First-principles data

Formula	Symmetry	Case	Functional	Remark	Result
the gas-phase protolysis B(CH3)3 + CH3CH2OH → B(CH3)2(OCH2CH3) + CH4	-	-	transition-state theory with Eckart tunneling on ωB97M-V//ωB97X-D3(BJ)	this method missed its lab check on rates	log10 P_rxn (per collision, T = 100 °C, high-pressure limit) -16.7; log10 P_rxn (per collision, T = 200 °C, high-pressure limit) -14.5; log10 P_rxn (per collision, T = 300 °C, high-pressure limit) -13.0; log10 P_rxn (per collision, T = 400 °C, high-pressure limit) -11.9
melt-quenched amorphous InGaZnO4 (quench rate 270 K/ps)	-	O atom (neighbours Zn at 1.97 Å (which has 4 O), Zn at 1.99 Å (4 O), In at 2.16 Å (4 O), Zn at 2.24 Å (4 O); 4.4 Å from the defect) at an O vacancy holding one H (charge 0; as H on metal; the missing O was bonded to 1 In and 2 Ga; nearest metals Ga at 1.7 Å, Ga at 1.7 Å, Zn at 2.9 Å, In at 3.4 Å and Zn at 3.5 Å)	HSE06 on r2SCAN geometries	a learned potential made the glass; this form is never the stable one in HSE06	atomic s spin population ρs in the PAW sphere 0.009 electrons; p-projected spin density integrated over the atomic PAW sphere 0.096 electrons
LiF (100) surface	-	ligand transfer F* + Al(NMe2)3 → NMe2* + AlF(NMe2)2, which hands NMe2 to a top Li atom (originally bonded to 5 F), 1.18 nm^2 surface supercell	RPBE//r2SCAN+rVV10	not checked against measurements; a surface atom is also pulled from its site	energy of the adsorbed products relative to the separated reactants, before desorption 1.74 eV
the reaction AlH2(N(CH3)2)* → AlH2* + N(CH3)2* on Al-terminated D023-ZrAl3(110)	-	-	r2SCAN+rVV10//rev-vdW-DF2	this method puts whole depositions too far uphill	reaction energy at infinite separation of the adsorbed species 0.05 eV
freestanding (210)-oriented antipolar Pbca Hf0.5Zr0.5O2 thin film with a thickness of 8 cation layers	-	cations ordered in alternating Hf and Zr planes, 3 H2O added to each face of the 73 Å² surface cell, Miller indices for a 10.0 × 5.2 × 5.1 Å cell	one-shot HSE06 on r2SCAN+rVV10 orbitals and geometries	not checked against measurements; sensitive to the arrangement of H	Δ(E_vac − E_VBM) relative to the bare film (bulk VBM, mean of the two faces) 0.35 eV
the aqueous cleavage of the Si-N bond of Si(NH2)2F-NHSiH3 (a cluster model of silicon nitride) by HCl	-	3 further explicit waters, etchant at 1 mol/L, its parts already together, an alternative to the lowest path found, associative path	ωB97M-V/SMD//B3LYP-D4	this method missed its lab check; ωB97M-V's Si-N barriers are far below those from measured etch rates	Gibbs energy of activation at 25 °C taken as the largest increase from the reactants or any preceding minimum 73.8 kJ mol⁻¹
heavily manganese-doped ZnO (P63mc, 6.25% of the zinc replaced, 2.6×10²¹ dopant atoms/cm³)	-	regularly spaced neutral dopants, constrained to the pristine r2SCAN cell, no SO coupling	TASK on r2SCAN geometries	not checked against measurements; one dopant per cell can't show mixed charge states	number of free carriers per dopant atom in the host bands 0.00
dissociation of adsorbed HI into H and I on the mixed Al/Ir-terminated (110) surface of IrAl at a precoverage of 4.9 I per nm²	-	cell cross-section 1.02 nm^2	harmonic transition-state theory on RPBE//rev-vdW-DF2	the reactant is unbound in this method, so this means little	log10(k1/s⁻¹), forward step, T = 200 °C 11.4; log10(k1/s⁻¹), forward step, T = 300 °C 11.7; log10(k1/s⁻¹), forward step, T = 400 °C 11.9
reaction of RuO(OH)2F2 with H2O to form RuO(OH)3F and HF in the gas phase	-	-	transition-state theory with Eckart tunneling on PBE0-D3(BJ)//ωB97X-D3(BJ)	the same calculation in ωB97M-V missed its lab check on rates	log10 of the high-pressure-limit rate constant (cm³ molecule⁻¹ s⁻¹) at 100 °C -17.0; log10 of the high-pressure-limit rate constant (cm³ molecule⁻¹ s⁻¹) at 200 °C -16.3; log10 of the high-pressure-limit rate constant (cm³ molecule⁻¹ s⁻¹) at 300 °C -15.9; log10 of the high-pressure-limit rate constant (cm³ molecule⁻¹ s⁻¹) at 400 °C -15.5
the gas-phase protolysis AlH(CH3)2 + CH3CH(CH3)OH → Al(CH3CH(CH3)O)(CH3)2 + H2	-	-	CCSD(T)//ωB97X-D3(BJ)	the same calculation in ωB97M-V missed its lab check on activation energies	ΔH‡(298 K) relative to separated reactants on the singlet surface -35.4 kJ mol⁻¹
first transition state in the aqueous oxidation of the Si-C bond of Si(OH)F2-CH2SiH3 (a cluster model of SiC or SiCO) by H2O2	-	3 further explicit waters, etchant at 1 mol/L, multistep oxidation; at this point: Si-O forms and H transfer	ωB97M-V/SMD//B3LYP-D4	-	Wiberg bond order between the central Si and the leaving C 0.76; central Si atomic charge (IAO) 1.87 e; IAO charge on the leaving C -1.13 e; forming-bond Si–O Wiberg index 0.40
Ta–O bond cleavage in TaO(OH)2-OTaO(OH)2 (a cluster model of Ta2O5) by aqueous NH2OH attacking through its O atom	-	3 extra explicit H2O, [etchant] = 1 M, incoming ligand coordinates to the metal first	LC-ωPBE-D3(BJ)/SMD//B3LYP-D4	this method missed its lab check; includes the metal's uptake of water; the metal may hold too few waters; forms with a further bridge, which can be much lower, were left out	Gibbs energy change ΔG for forming the prereaction complex from the separated reactants at 25 °C -78.9 kJ mol⁻¹; Gibbs free energy of the first transition state (Ta-O bond formation and H transfer) relative to the separated reactants at 25 °C -71.9 kJ mol⁻¹; ΔG for forming the first intermediate, with the bond unbroken and a new non-water ligand on the metal, from the separate reactants at 25 °C -115.6 kJ mol⁻¹; ΔG(separated reactants → TS2) at 25 °C (H transfer) -82.5 kJ mol⁻¹; Gibbs free energy of the second intermediate (bond intact, new non-water ligand on the metal) relative to the separated reactants at 25 °C -89.3 kJ mol⁻¹; ΔG‡ for Ta-O bond cleavage via TS3 measured from the separated reactants at 25 °C -52.0 kJ mol⁻¹
hydroxylated MgO(111), with 13.1 bridging OH per nm²	-	etch step *Mg + *OH + HCl(g) + H2O(g) → *Mg-Cl + H2O(g) + H2O(g) (HCl turning OH into H2O, with H2O as the proton's relay), 0.91 nm² cell	transition-state theory on rev-vdW-DF2//r2SCAN+rVV10	not checked against measurements; a higher saddle may lie on the way; a lower path may exist; the products lie above the transition state; the saddle covers only a later part of the step; the saddle may be that of another motion	common logarithm of the rate constant in s⁻¹ at 25 °C for barrier crossing from an intermediate -1.0; common logarithm of the rate constant in s⁻¹ at 250 °C for barrier crossing from an intermediate 5.1; common logarithm of the rate constant in s⁻¹ at 600 °C for barrier crossing from an intermediate 8.4
diamond cubic Si	Fd-3m	Au on Si's site next to interstitial vanadium (V, which isn't a vacancy), charge +2, spin 1, about C2v symmetry, nucleus: Si with 4 Si at 2.34 to 2.42 Å and 1 V at 2.47 Å, 2.47 Å from the atom with the most spin, mean of 2 alike	r2SCAN on HSE06 geometries	rough, as it's sensitive to the k-mesh; the isotropic part lacks core polarization	²⁹Si isotropic hf coupling (Axx + Ayy + Azz)/3 23.5 MHz; axial component b of the ²⁹Si hyperfine tensor (A∥ = a + 2b) 1.14 MHz
Mo(110), with half a layer of O in threefold hollows (2×1)	-	band of the up-and-down vibration of H bonded to three Mo (mixed with the in-plane vibration of H bonded to three Mo; one mode per cell) at the reacting site after the step N2H4 → NHNH2* + H* (N2H4 dissociates at a bond to H), 1.1 nm² cell	rev-vdW-DF2	not checked against measurements; the product may have lower forms	IR intensity per cell with the field normal to the surface 1.2 km/mol
dissociation of adsorbed SiClCH3 into adsorbed CH3 and SiCl on the (110) surface of tetragonal MoSi2, Mo/Si-terminated	-	-	harmonic transition-state theory on rev-vdW-DF2	this method missed its lab check on barriers	log10(k1/s⁻¹), forward step, T = 200 °C 2.3; log10(k1/s⁻¹), forward step, T = 300 °C 4.1; log10(k1/s⁻¹), forward step, T = 400 °C 5.4; log10 of the backward rate constant in site⁻¹ s⁻¹ at 300 °C and unit coverages 8.9
a-In-Zn-O (cation ratio In:Zn = 5:1)	-	Zn atom (bonded to 5 O; 3.71 Å from the defect) at an O vacancy holding two H (charge 0; as two H on metals; the missing O was bonded to 3 In; nearest metals In at 2.0 Å, In at 2.1 Å, In at 2.2 Å, In at 3.3 Å and Zn at 3.3 Å)	LAK on r2SCAN geometries	such values missed their lab check; a learned potential made the glass	C_Q (e²qQ/h) of ⁶⁷Zn -22.8 MHz
fluorine substituting for oxygen in amorphous gallium zinc oxide with Ga:Zn = 1:2	-	O site originally coordinated by Ga (1.77 Å) and two Zn (1.90 and 1.96 Å)	HSE06 (relaxed in HSE06)	a learned potential made the glass; not checked against measurements; one site in one model	energy of reaction of ½F2 with the oxygen vacancy of charge 0 to give a filled site of charge +1 (Fermi level at the bottom of the conduction band, negative if energetically favourable) -3.74 eV; energy of reaction of ½F2 with the oxygen vacancy of charge +2 to give a filled site of charge +1 (Fermi level at the bottom of the conduction band, negative if energetically favourable) -5.33 eV
α-Ti	P63/mmc	Rh on Ti's site	PBEsol	it may have changed its form; this method missed its lab check	ΔE^f (σ ∥ [100], ε = +1%) -53 meV
anatase titanium dioxide	I41/amd, No. 141	titanium-site zinc (Zn_Ti), total spin moment of 1 μB in the +1 charge state and 0 μB in the 0 charge state	DD-r2SCAN	the same atoms are lower as another defect; from an extrapolated curve; such barriers missed their lab check, and real ones can be far lower	Marcus-theory energy barrier to electron capture, initial charge +1 0.37 eV
4H-silicon carbide	-	scandium-fluorine pair (Sc_Si–F_C), 4H polytype, charge +1, spin 1/2, on the hexagonal site of C and the quasi-cubic site of Si, about Cs symmetry, nucleus: F with 2 Si at 1.88 to 1.89 Å and 1 Sc at 2.12 Å, part of the defect, 2.66 Å from the atom with the most spin	HSE06	in a test radical the isotropic part was over 25% off the all-electron value	smallest-magnitude ¹⁹F HFC tensor principal component 737 MHz; principal value of A(¹⁹F) with the second-largest magnitude 741 MHz; principal value of A(¹⁹F) with the largest magnitude 979 MHz; AFC^core(¹⁹F) -40.3 MHz
a-Si2N2O slab carrying 1.7 NH2, 3.4 OH and 3.4 NH per nm² of surface	-	etch step (*N)(*O)2Si(OH) + H2O(g) + H2O(g) → (*N)(*O)Si(OH)2 + *OH + H2O(g) (H2O breaking the Si-O back bond, with a second H2O as the proton's relay), Si site with initial Si-O bond lengths of 1.62, 1.63 and 1.63 Å and Si-N of 1.71 Å, cleavage of the 1.63 Å bond, 1.18 nm² surface cell	rev-vdW-DF2//r2SCAN+rVV10	r2SCAN+rVV10 missed its lab check on barriers; a better way to the gas may need less; its edge-sharing tetrahedra may be unusually reactive; one patch of a glass that a learned potential made; one site of one small amorphous model; the surface is metastable, as it has a lower form	overall energy barrier (largest increase from any state to a subsequent one, including desorption) 1.58 eV
a-Ga-Zn-O (cation ratio Ga:Zn = 2:1)	-	O atom (bonded to 3 Ga at 1.86 to 1.90 Å), quenched sample no. 8, free of defects	HSE06 on r2SCAN geometries	such values missed their lab check; a learned potential made the glass	oxygen-17 quadrupolar coupling C_Q 5.57 MHz
Zn–hfac bond scission in Zn(hfac)* on copper(111), leaving Zn* and hfac*	-	hfac: hexafluoroacetylacetonate	r2SCAN+rVV10//rev-vdW-DF2	the same calculation in rev-vdW-DF2 missed its lab check; only an estimate, as no saddle converged	ETS − EIS, with the adsorbed reactant as initial state 0.93 eV